crystal  space group  case  theory  result
Mn2Ge  P63/mmc  +1% biaxial strain in the (0001) plane  OFR2  density of states within about 0.2 eV of the Fermi energy 0.743 states/eV per atom; electron spin polarization in an energy window around EF -10.63 %; maximum local spin moment 2.686 μ_B; energy difference ΔE with respect to the unstrained lattice 3.374 meV per atom; mean in-plane normal stress in the tension-positive convention 4.179 GPa
Pb2NbO4  I4/mmm  -  optB86b-vdW  density of states within about 0.2 eV of the Fermi energy 0.467 states/eV per atom
TbRu2B2  I4/mmm  -  DFT (PBEsol)  density of states within about 0.2 eV of the Fermi energy 1.658 states/eV per atom; electron spin polarization in an energy window around EF -65.23 %; maximum local spin moment 5.954 μ_B
BAl3P2As2  Pmm2  -  LAK  conduction-band effective mass 0.37 m₀